First-principles data

We ran RPBE ΔSCF on r2SCAN+rVV10 geometries on an I atom (bonded to Ti, and to Co and Si of the surface; one of 2 alike) of intact adsorbed TiI4 on bare CoSi2(111), ending in a Si-Co-Si trilayer (coverage 0.91 per nm²) (remark: not checked against measurements; partly dissociated, with a bond stretched by over 18%; at best metastable, as a reacted form is lower) and found that its core-level I 3d5/2 binding-energy shift (relative to I bonded to Ti in gaseous titanium tetraiodide, after adding the adsorbate-free surface's work function) is -1.25 eV.